With r2SCAN, we obtain for CrPd8Au2 (space group C2/m) an average net Bader charge per Cr atom of 1.07 e, an average net Bader charge per Pd atom of -0.10 e and an average net Bader charge per Au atom of -0.14 e. With r2SCAN+U, we obtain for PdFeSbO6 (space group No. 163) a hydrostatic pressure coefficient of the energy gap of 12.7 meV/GPa, a theoretical dE_g/d ln V of -2.32 eV, a theoretical hydrostatic deformation potential of the lowest direct gap (dE/d ln V) of -2.47 eV, a relative change in magnetic moment per unit volumetric strain, (dM/M)/(dV/V) of 0.04 and a bulk modulus of 183 GPa.